DFT results

Calculations on orthorhombic CrMn2GaN (Pmm2) with PET-OMat-S (machine-learned potential) yield an E_form of -0.33 eV per atom.

Calculations on tetragonal LaCo2B2 (I4/mmm) with PBEsol yield an a of 3.559 angstrom and a lattice constant c of 10.11 angstrom. In experiments on it, a = 3.61, c = 10.2 Å (ThCr2Si2 type, polycrystal, powder X-ray diffraction).

With PBEsol, we obtain for V_Ge^0 (site 2 of 5) in rhombohedral Ge5Si9 (R3m) (supercell of 42 atoms) an average outward breathing displacement of the defect's nearest neighbours of -0.602 angstrom and a maximum displacement of a host atom from its unrelaxed position of 2.060 angstrom.

With HSE06@PBE, we obtain for Zr3Si3N8 (R3) a calculated maximum bandgap in the neighbourhood of the Fermi energy of 3.858 eV and a calculated energy gap between occupied and unoccupied states of 3.858 eV.

Calculations on tetragonal MnFeNi2 (I-4m2) with SevenNet-l3i5 (machine-learned potential) yield a K0 of 192 GPa.

Calculations on a cubic AgSe(110) slab (F-43m) (12.4 Å thick) with PBE (remark: doubtful: it includes the strain energy of another functional's geometry) yield a surface energy of 0.27 J m-2.

With PBE+D3, we obtain for a thin film exposing the (11-20) face of GaP (ca. 8 Å thick, outermost phosphorus exchanged for arsenic) an EA of 3.57 eV.

With r2SCAN, we obtain for a rosiaite-type CaSb2O6(11-20) slab (5.3 Å thick) a calculated lowest direct bandgap of 2.344 eV.

Calculations on AgIn (C2/m) with WC yield an average DOS within approximately ±0.2 eV of the Fermi level of 0.323 states/eV per atom and a mean Fermi speed of 12.13 10⁵ m/s.

With r2SCAN, we obtain for V_Si^0 (next to 4 Si and 8 Ti) in orthorhombic NbTi3Si4 (Pmmm) (32-atom cell, chemical potentials of the pure elements) a ΔEf of 1.91 eV.

With WC, we obtain for orthorhombic BN (Fmm2) a calculated bandgap energy of 3.34 eV. In the lab, BN (hexagonal, P63/mmc) shows a band gap of 5.9 eV (direct).

With r2SCAN, we obtain for I_Br in cubic Na6O2BrCl (Fm-3m) (1/4 substitution) an a of 9.025 angstrom, an average distance from the dopant site to its 12 nearest neighbors of 3.234 angstrom and a change in cell volume per atom of 1.129 %.

With PBEsol, we obtain for the (11-20) surface of SiC (P3m1) (4.6 Å film) an E_vac − EF of 4.88 eV. Measurements on SiC (hexagonal, P63mc) find a work function of 4.4 eV (300 K).

With PBEsol, we obtain for Ag_Cu in tetragonal NiCuAl2 (P4/mmm) (doped with 12.5% silver) an a of 2.902 angstrom, a lattice constant c of 5.914 angstrom, an average distance from the dopant site to its 14 nearest neighbors of 2.755 angstrom and a change in cell volume per atom of 1.666 %.

Calculations on rhombohedral Zn6S4TeSe (R3) with SevenNet-0 (machine-learned potential) yield an energy of mixing ΔE_mix (reference states: Zn3S2Se and Zn3S2Te, both in space group R3) of 3.707 meV per atom.

Calculations on monoclinic Sb4Te3Se3 (Cm) with LDA yield an E_form of -0.18 eV per atom.